Calculated properties

TiSSe in P3m1 by r2SCAN+D3(BJ) -> density of states within about 0.2 eV of the Fermi level 0.133 states/eV per atom